{"formula": "AlO6Ta2", "sg": "P42/mnm, no. 136", "xc": "r2SCAN", "formation energy [eV/atom]": -3.08}
{"formula": "Ca9Pd", "sg": "P63/mcm, no. 193", "xc": "r2SCAN", "formation energy [eV/atom]": -0.15}
{"formula": "CdF5Lu", "sg": "R-3, no. 148", "xc": "PBE0", "formation energy [eV/atom]": -3.40}
{"formula": "BiLuO3", "sg": "R3c, no. 161", "xc": "r2SCAN", "formation energy [eV/atom]": -2.53}